Simulation summary

[r2SCAN meta-GGA] ScNbZn17 (R3m, no. 160): average Bader charge of Sc = 1.52 e, average Bader charge of Nb = 0.93 e, average Bader charge of Zn = -0.14 e
[r2SCAN meta-GGA] Sc2AuGa3 (Pmm2): average Bader charge of Sc = 1.51 e, average Bader charge of Au = -1.38 e, average Bader charge of Ga = -0.55 e
[r2SCAN+U] alpha-Li3VF6: average Bader charge of Li = 0.92 e, average Bader charge of V = 2.12 e, average Bader charge of F = -0.81 e
[r2SCAN meta-GGA] La2Cu2Al (Immm): average Bader charge of La = 1.17 e, average Bader charge of Cu = -1.14 e, average Bader charge of Al = -0.06 e